Q: What does r²SCAN+rVV10 + harmonic transition-state theory on rescaled r²SCAN geometries and vibrations give for O_{i} diffusion in trigonal V2N (divanadium nitride) [P-31m] (parallel to the (001) plane, where diffusion is fastest, p(O2) = 1 bar, dilute limit, compound formation neglected) (remark: not checked against measurements; one saddle of the network is mostly a move of host atoms, with an assumed prefactor; beyond the dilute limit, so only a formal value)?
A: The log10 P (permeability in atoms/m/s, T = 100 °C) is 29.6, the log10 P (permeability in atoms/m/s, T = 400 °C) is 24.1 and the log10 P (permeability in atoms/m/s, T = 800 °C) is 21.6.

Task: estimate the r²SCAN+rVV10 + harmonic transition-state theory on rescaled r²SCAN geometries and vibrations result for Cl_{i} diffusion in hexagonal ZrB2 (zirconium diboride) [P6/mmm] (along [001], the fastest diffusion direction, p(HCl) = p(H2) = 1 bar, assuming a dilute solution and no compound formation) (remark: not checked against measurements).
Answer: log10 P (permeability in atoms/m/s, T = 100 °C) -158.5, log10 P (permeability in atoms/m/s, T = 400 °C) -80.2 and log10 P (permeability in atoms/m/s, T = 800 °C) -43.9

Q: What does r²SCAN+rVV10 + harmonic transition-state theory on rescaled r²SCAN geometries and vibrations give for S_{i} diffusion in trigonal Ta2N (ditantalum nitride) [P-31m] (resting configuration: S substituting for N, displaced N atom pushed off its site, maximum-diffusivity direction within the (001) plane, P_S2 = 1 bar, dilute solution assumed, no compound formed) (remark: not checked against measurements; the lowest interstitial has a host atom off its site, which may take a high barrier to reach; in the undisturbed crystal it would dissolve less, bind to vacancies more strongly and perhaps move faster; one saddle of the network is mostly a move of host atoms, with an assumed prefactor; reaching this path from the most stable site may cost more)?
A: The log10 P (permeability in atoms/m/s, T = 100 °C) is -33.4, the log10 P (permeability in atoms/m/s, T = 400 °C) is -10.9 and the log10 P (permeability in atoms/m/s, T = 800 °C) is -0.4.

Task: estimate the r²SCAN+rVV10 + harmonic transition-state theory on rescaled r²SCAN geometries and vibrations result for He_{i} diffusion in cubic W (tungsten) [Pm-3n] (p(He) = 1 bar, dilute-solution approximation, compound formation neglected) (remark: not checked against measurements; rough, as the barrier is comparable to kT).
Answer: log10 P (permeability in atoms/m/s, T = 100 °C) -63.4, log10 P (permeability in atoms/m/s, T = 400 °C) -28.0 and log10 P (permeability in atoms/m/s, T = 800 °C) -11.5

Q: What does PBEsol + harmonic transition-state theory on rescaled r²SCAN geometries and vibrations give for C_{i} diffusion in hexagonal TaB2 (tantalum diboride) [P6/mmm] (direction of maximum diffusivity, lying in (001), in 1 bar CH4 + 1 bar H2, extrapolated from the dilute limit ignoring compound formation) (remark: not checked against measurements; the real crystal is probably full of vacancies, unlike this ideal one)?
A: The log10 P (permeability in atoms/m/s, T = 100 °C) is -71.6, the log10 P (permeability in atoms/m/s, T = 400 °C) is -27.1 and the log10 P (permeability in atoms/m/s, T = 800 °C) is -6.3.

Q: What does RPBE + harmonic transition-state theory on rescaled r²SCAN geometries and vibrations give for Br_{i} diffusion in cubic ZrN (zirconium mononitride) [Fm-3m] (resting configuration: Br substitutes for N and expels it, in Br2 gas at 1 bar, ideal dilute solution without compound formation) (remark: not checked against measurements; the small cell strains the interstitial, raising its energy; the small cell strains the saddle, raising its energy)?
A: The log10 P (permeability in atoms/m/s, T = 100 °C) is -138.0, the log10 P (permeability in atoms/m/s, T = 400 °C) is -68.9 and the log10 P (permeability in atoms/m/s, T = 800 °C) is -36.8.